Calculated properties

A freestanding sheet of SnPtTe4 (biaxial strain ε∥ = +2.4%) was studied in GGA-PBEsol, where its VBM depth below vacuum equals 4.90 eV.

Within GGA-PBEsol, a sheet of Zr2S3Se is found to have a VBM depth below vacuum of 6.01 eV.

Within GGA-PBEsol, a sheet of As2SeTe2 (on the lattice of Sb2SeTe2) is found to have a VBM depth below vacuum of 5.32 eV.

Within LDA, a sheet of GeBiInTe4 (remark: doubtful) is found to have a VBM depth below vacuum of 5.18 eV.

Within WC, a freestanding sheet of tungsten(IV) sulfide is found to have a VBM depth below vacuum of 5.72 eV.

A freestanding sheet of GeBi2S2Te2 (uniaxial strain εyy = +0.8%, y in-plane and ⊥ shortest lattice vector) was studied in GGA-PBEsol (remark: doubtful), where its VBM depth below vacuum equals 5.63 eV.

A freestanding sheet of SbAsN2 (biaxial strain ε∥ = +2.25%) was studied in GGA-PBE, where its VBM depth below vacuum equals 4.84 eV.

A sheet of WSeS was studied in LAK (remark: doubtful), where its VBM depth below vacuum equals 5.38 eV.

A freestanding sheet of ordered MoSe1.5S0.5 was studied in HSE06@PBE (remark: doubtful), where its VBM depth below vacuum equals 5.71 eV.

Within r²SCAN, a freestanding sheet of platinum disulphide is found to have a VBM depth below vacuum of 6.64 eV.

A freestanding sheet of PbSnO2 (uniaxial ε = +1.5% along the shortest lattice translation) was studied in revPBE (remark: doubtful), where its VBM depth below vacuum equals 5.37 eV.

A sheet of SnBiSbTe4 (+3% uniaxial strain in its plane, at right angles to a shortest lattice vector, other dimensions held) was studied in GGA-PBE, where its VBM depth below vacuum equals 5.13 eV.

Within GGA-PBE, a freestanding sheet of ordered W0.5Mo0.5Se2 (biaxial strain ε∥ = +4.5%) is found to have a VBM depth below vacuum of 5.30 eV.

Within GGA-PBEsol, a freestanding sheet of ordered MoSe1.75S0.25 (biaxial strain ε∥ = +2%) (remark: doubtful) is found to have a VBM depth below vacuum of 5.44 eV.

Within LDA, a sheet of GeSb2Se2Te2 (remark: doubtful) is found to have a VBM depth below vacuum of 5.24 eV.

Within revTPSS, a freestanding sheet of ScSbS3 is found to have a VBM depth below vacuum of 6.06 eV.

Within LDA, a freestanding sheet of Bi3SbSe6 is found to have a VBM depth below vacuum of 5.96 eV.

Within HSE06@PBE, a sheet of Sb3InSe2Te4 (+0.75% uniaxial strain in its plane, at right angles to a shortest lattice vector) (remark: doubtful) is found to have a VBM depth below vacuum of 5.17 eV.

A freestanding sheet of BiSbS3 was studied in RPBE (remark: doubtful), where its VBM depth below vacuum equals 6.21 eV.

A sheet of Hf2ZrS3Se3 (+1% uniaxial strain along a shortest lattice vector) was studied in GGA-PBEsol, where its VBM depth below vacuum equals 5.83 eV.

Within r²SCAN, a sheet of ScSbSeTe2 (remark: doubtful) is found to have a VBM depth below vacuum of 5.33 eV.

A freestanding sheet of GeBiSbS4 (biaxial strain ε∥ = +3.2%) was studied in LAK (remark: doubtful), where its VBM depth below vacuum equals 6.33 eV.

Within AM05, a freestanding sheet of InGe2SbS5 (remark: doubtful) is found to have a VBM depth below vacuum of 5.50 eV.

A freestanding sheet of SnSb2Te4 (biaxial strain ε∥ = +1%) was studied in rSCAN, where its VBM depth below vacuum equals 5.05 eV.

Within GGA-PBEsol, a freestanding sheet of Al6TeSe3S2 (remark: doubtful) is found to have a VBM depth below vacuum of 5.92 eV.

Within HSE06, a freestanding sheet of cadmium dichloride is found to have a VBM depth below vacuum of 8.97 eV.

A freestanding sheet of ordered W0.5Mo0.5Te2 (biaxial strain ε∥ = +2.4%) was studied in GGA-PBE, where its VBM depth below vacuum equals 4.91 eV.

Within LDA, a freestanding sheet of CrMoO6 (biaxial strain ε∥ = +1%) (remark: doubtful) is found to have a VBM depth below vacuum of 8.86 eV.

A sheet of HfS2 (on the lattice of HfSe2) was studied in rVV10, where its VBM depth below vacuum equals 6.78 eV.

Within GGA-PBE, a freestanding sheet of Pb3GeSSe2Te (remark: doubtful) is found to have a VBM depth below vacuum of 4.60 eV.

A freestanding sheet of ordered In0.5Ga0.5S (at the lattice parameters of InGaSe2) was studied in HSE06, where its VBM depth below vacuum equals 6.58 eV.

A freestanding sheet of BiIn3Se3Te3 was studied in GGA-PBEsol (remark: doubtful), where its VBM depth below vacuum equals 5.51 eV.